According to HSE06, N on O's site with added F near the interface of amorphous SiO2 on amorphous InGaZnO4 (model 2) (1.5 Å into the amorphous InGaZnO4 from interface 1) (remark: one site in one model; not checked against measurements) has an E_b(F) at constant q = -1 (vs. free F atom, E_b > 0 means bound) of 4.03 eV and an E_bind of F (isolated-atom reference, positive = stable against loss of the atom), E_F at the amorphous InGaZnO₄ CBM of 3.88 eV.
According to HISS, an interfacial As dangling bond backed by three Ga, with F added, in HfO₂/GaAs(110) (GaAs side of interface 2, the lower (110) face of GaAs against HfO₂, 1.1 Å in) (remark: one site in one model; the site was built around H, so may be tight; a lower structure may be missing; the passivant also bonds to other atoms; a nearby site is lower; a lower state of another sort isn't counted; not checked against measurements) has an E_b(F) at constant q = 0 (vs. free F atom, E_b > 0 means bound) of 3.05 eV.
At the HSE06 level, F-decorated O vacancy near the interface of amorphous Hf₀.₅Zr₀.₅O₂ on amorphous SiO₂ (1.2 angstroms inside the Hf₀.₅Zr₀.₅O₂ (amorphous) from interface 1) (remark: one site in one model; a nearby site is lower; a lower state of another sort isn't counted; a lower structure may be missing; not checked against measurements) shows a F binding energy with E_F at the valence band edge of a-Hf₀.₅Zr₀.₅O₂ (free-atom reference, positive = bound) of 2.63 eV and an E_b(F) at E_F = midgap of a-Hf₀.₅Zr₀.₅O₂ (vs. free F atom, E_b > 0 means bound) of 5.29 eV.
According to HISS, an N dangling bond (backed by three Ga) with added F near the interface of HfO2 on GaN(0001) (1.2 Å into the GaN from interface 2, the N face, (000-1), of GaN against HfO2) (remark: one site in one model; the site was built around H, so may be tight; a lower structure may be missing; the passivant doesn't stay bonded at the defect; the defect moves or rebonds away from this site; its depth differs with its charge; not checked against measurements) has a F binding energy E_b (free-atom reference, positive if bound, E_F at GaN midgap) of 3.16 eV and an E_b vs. free F atom (E_F = E_c of GaN, > 0 if bound) of 5.19 eV.
At the HSE06 level, C on Si's site with added F near the interface of nitrided SiO2 on the polar faces of 4H-SiC (d = 0.7 Å into 4H-SiC, interface 1, 4H-SiC (0001) (Si face)/nitrided SiO₂) (remark: one site in one model; not checked against measurements) shows a F binding energy relative to the gas-phase atom (positive when bound, electron chemical potential at the 4H-SiC CBM) of 6.30 eV.
According to HISS, F-decorated O vacancy near the interface of amorphous ZrO₂ on amorphous Al₂O₃ (0.1 angstroms inside the Al₂O₃ (amorphous) from interface 1) (remark: one site in one model; a nearby site is lower; a lower state of another sort isn't counted; not checked against measurements) has an E_b(F) at constant q = 0 (vs. free F atom, E_b > 0 means bound) of 6.69 eV.
At the r2SCAN level, F-decorated O vacancy near the interface of amorphous Al₂O₃ on amorphous SiO₂ (0.5 angstroms inside the SiO₂ (amorphous) from interface 1) (remark: one site in one model; not checked against measurements) shows an E_b(F) at constant q = 0 (vs. free F atom, E_b > 0 means bound) of 4.07 eV.
At the HISS level, an N vacancy with added F near the interface of SiO2 on the polar faces of GaN (1.3 Å into the GaN from interface 1, the Ga face, (0001), of GaN against SiO2) (remark: one site in one model; the defect moves or rebonds away from this site; includes a wider rearrangement of the stack; its rebonding leaves an atom further out short of a bond; not checked against measurements) shows an E_b(F) at constant q = +2 (vs. free F atom, E_b > 0 means bound) of 4.54 eV.
According to r2SCAN, a •N≡Ga3 dangling bond with an added F, near the interface of Si₃N₄ on polar-face GaN (distance from interface 2 1.1 Å, within GaN, (0001̄) N-face in contact with Si₃N₄) (remark: one site in one model; the site was built around H, so may be tight; a lower structure may be missing; a nearby site is lower; a lower state of another sort isn't counted; not checked against measurements) has an E_b(F) at constant q = 0 (vs. free F atom, E_b > 0 means bound) of 2.65 eV and an energy released on binding a free F atom when E_F lies at the top of the GaN valence band of 2.65 eV.